DFT results

With DFT (r2SCAN), we obtain for 211 MAX phase Ta2AlC (for T = 600 K) a κ-weighted median phonon group velocity for transport along the most conductive direction of 1.9 km s⁻¹ and a median heat-carrier lifetime in the most thermally conductive direction of 19 ps.
Calculations on Co2Mn3O8 (space group Pmn21) (for T = 600 K) with r²SCAN+U yield a median group velocity vg of the heat carriers in the most thermally resistive direction of 3.0 km s⁻¹ and a median phonon lifetime (heat-carrying modes, minimum-κ direction) of 10 ps.
With DFT (r2SCAN), we obtain for Ba2(C3O3N3)(OCN) (space group P-1) (for T = 300 K) a κ-weighted median phonon group velocity for transport along the most conductive direction of 2.0 km s⁻¹ and a median heat-carrier lifetime in the most thermally conductive direction of 5.5 ps.
With DFT (r2SCAN), we obtain for omega-hafnium (for T = 300 K) a median group velocity vg of the heat carriers in the most thermally resistive direction of 1.4 km s⁻¹ and a median phonon lifetime (heat-carrying modes, minimum-κ direction) of 13 ps.
With DFT (r2SCAN), we obtain for Sr3P3N7 (space group P2/c) (for T = 600 K) a κ-weighted median phonon group velocity for transport along the most conductive direction of 2.4 km s⁻¹ and a median heat-carrier lifetime in the most thermally conductive direction of 2.2 ps.
With DFT (r2SCAN), we obtain for Al4SiO8 (space group C2/m) (for T = 600 K) a median group velocity vg of the heat carriers in the most thermally resistive direction of 3.7 km s⁻¹ and a median phonon lifetime (heat-carrying modes, minimum-κ direction) of 4.3 ps.
With r²SCAN+rVV10, we obtain for BaZnMnTe3 (space group Cmcm) (for T = 300 K) a κ-weighted median phonon group velocity for transport along the most conductive direction of 1.2 km s⁻¹ and a median heat-carrier lifetime in the most thermally conductive direction of 3.7 ps.
Calculations on HfS2 (hafnium disulfide) (space group R-3m) (for T = 600 K) with r²SCAN+rVV10 yield a median group velocity vg of the heat carriers in the most thermally resistive direction of 1.5 km s⁻¹ and a median phonon lifetime (heat-carrying modes, minimum-κ direction) of 21 ps.
With DFT (r2SCAN), we obtain for RbTmO2 (space group R-3m) (for T = 300 K) a median group velocity vg of the heat carriers in the most thermally resistive direction of 1.6 km s⁻¹ and a median phonon lifetime (heat-carrying modes, minimum-κ direction) of 12 ps.
With DFT (r2SCAN), we obtain for BaZnB2O5 (space group C2) (at 300 K) a median group velocity vg of the heat carriers in the most thermally resistive direction of 1.7 km s⁻¹ and a median phonon lifetime (heat-carrying modes, minimum-κ direction) of 8.3 ps.
Calculations on Ge2P2S6 (space group P21/c) (for T = 300 K) with DFT (r2SCAN) yield a κ-weighted median phonon group velocity for transport along the most conductive direction of 2.0 km s⁻¹ and a median heat-carrier lifetime in the most thermally conductive direction of 16 ps.
Calculations on Ca2MnGaS5 (space group Cmc21) (at 600 K) with DFT (r2SCAN) yield a median group velocity vg of the heat carriers in the most thermally resistive direction of 1.6 km s⁻¹ and a median phonon lifetime (heat-carrying modes, minimum-κ direction) of 3.8 ps.
With DFT (r2SCAN), we obtain for Rb2UO4 (rubidium uranate) (space group I4/mmm) (for T = 300 K) a κ-weighted median phonon group velocity for transport along the most conductive direction of 2.0 km s⁻¹ and a median heat-carrier lifetime in the most thermally conductive direction of 4.1 ps.
Calculations on TeSe2 (space group C2) (for T = 300 K) with r²SCAN+rVV10 yield a median group velocity vg of the heat carriers in the most thermally resistive direction of 0.93 km s⁻¹ and a median phonon lifetime (heat-carrying modes, minimum-κ direction) of 9.9 ps.
Calculations on AgAuP3 (space group C2/m) (for T = 300 K) with DFT (r2SCAN) yield a κ-weighted median phonon group velocity for transport along the most conductive direction of 1.6 km s⁻¹ and a median heat-carrier lifetime in the most thermally conductive direction of 8.0 ps.
With DFT (r2SCAN), we obtain for La4O4S3 (space group Amm2) (for T = 300 K) a median group velocity vg of the heat carriers in the most thermally resistive direction of 1.9 km s⁻¹ and a median phonon lifetime (heat-carrying modes, minimum-κ direction) of 38 ps.